First-principles data

At the r2SCAN meta-GGA level, a neutral Sn-on-Hf antisite defect (SnHf) (14-fold site) in Hf5Sn4 (P63/mcm, #193) (36-atom supercell) shows an average DOS within approximately ±0.4 eV of the Fermi level of 0.475 states/eV per atom.
According to PET-MAD-S 1.6 (machine-learned potential), Cd3S2Te (Fdd2, #43) has a formation energy of -0.72 eV per atom.